Calculated properties

| Formula | Space group | Case | Theory | Remark | me* [m0] | experiment |
|---|---|---|---|---|---|---|
| W2MoSe6 | P-6m2 | at 1.5 GPa | HSE06+D3 | - | 0.49 | - |
| ordered Mg₀.₂₅Zn₀.₇₅S₀.₂₅Te₀.₇₅ | Amm2, orthorhombic | [100] axis strained uniaxially by -1% | r2SCAN meta-GGA | - | 0.15 | - |
| NaLiZnO₂ | P3m1, trigonal | - | DFT (PBEsol) | - | 0.27 | - |
| SnSe2 | R-3m | - | rev-vdW-DF2 | - | 0.32 | SnSe2 (trigonal, P-3m1): electron mass 0.4 m_e |
| Pb₃WO₆ | Fm3̄m, cubic | P = 3 GPa | r2SCAN meta-GGA | - | 0.39 | - |
| Y₃Ga₃In₂N₈ | P2/m, monoclinic | - | LAK | - | 0.23 | - |
| KNbO3 | Amm2 | at 7.5 GPa | mTASK | - | 0.48 | - |
| NaCdAsO₄ | I4̄, tetragonal | - | r2SCAN meta-GGA | - | 0.44 | - |
| InGa₂TeSe₂ | - | freestanding sheet, uniaxially strained in-plane by +2%, normal to a shortest lattice vector | DFT-LDA | - | 0.15 | - |
| Ca2AlBiO6 | I4/m | - | DFT (PBEsol) | - | 0.37 | - |
| Mg₃GeZn₃O₇ | R3m, rhombohedral | at the lattice parameters of Mg₃CdZn₃O₇ | r2SCAN meta-GGA | - | 0.38 | - |
| Li2HCl | R-3m | +1% biaxial strain in the (0001) plane | vdW-DF-cx | - | 0.49 | - |
| RbLiCuAs | P2₁/m, monoclinic | (001)-plane biaxial strain: +1% | r2SCAN meta-GGA | - | 0.34 | - |
| LaTaO₄ | I4₁/amd, tetragonal | - | EV93 | - | 1.59 | - |
| Sr3Zn3SeTeS4 | C2 | - | DFT (PBEsol) | - | 0.18 | - |
| C12H9NOS2 | P21/c | - | HSE06+D3(BJ) | doubtful: the cell isn't fully relaxed | 3.70 | - |
| AlO | Imm2 | -3% biaxial strain in the (010) plane | vdW-DF2 | - | 0.81 | - |
| Al5Sb3Se3 | Pmm2 | +0.8% uniaxial strain along [010] | HLE17 | - | 0.23 | - |
| Mg₃Zn₃S₂Se₄ | P3m1, trigonal | P = 2 GPa | WC | - | 0.16 | - |
| SnCd4Te5 | R3m | - | r2SCAN meta-GGA | - | 0.17 | - |
| TiSnPtS6 | R3 | -1% biaxial strain in the (0001) plane | DFT-LDA | - | 1.07 | - |
| C₂H₅N₁₁O₂ | P1̄, triclinic | P = 3 GPa | r2SCAN+D3(BJ)-ATM | doubtful | 7.06 | - |
| C₁₀H₆Cl₂N₂S₂ | P1̄, triclinic | - | optB88-vdW | - | 0.94 | - |
| Rb₃BiAs₆Se₁₂ | P3̄, trigonal | at the lattice parameters of K₃BiAs₆Se₁₂ | DFT (PBEsol) | - | 0.30 | - |